Q: What does DFT-PBEsol give for the (001) surface of BiSO3F (P21/m) (12.9 Å film)?
A: The average distance from each atom to its closest neighbor is 1.780 Å, the height difference between the highest and lowest nuclei in the film is 12.07 Å and the separation of the closest pair of atoms is 1.458 Å.

Task: estimate the HISS result for Ba3RhC3N3 (P63/m).
Answer: calculated Eg^dir 1.609 eV